## O vacancy near the amorphous La2O3/amorphous SiO2 interface, 4.0 Å into the amorphous La2O3 from interface 2, at a site bonded to 4 La
DFT-HSE06 results
remark: one site in one model; a metastable level; the glass itself may hold the carrier; not converged with the cell's size; this method missed its lab check; includes rebonding
charge transition level above the a-La2O3 VBM for +1 → 0, at the fixed geometry of the initial charge state: 4.69 eV
E_rel (q: +1 → 0, after the vertical transition): 0.83 eV
charge transition level above the a-La2O3 VBM for 0 → +1, at the fixed geometry of the initial charge state: 3.07 eV
E_rel (q: 0 → +1, after the vertical transition): 0.79 eV
configuration coordinate displacement ΔQ for the +1/0 transition: 18.6 amu^½ Å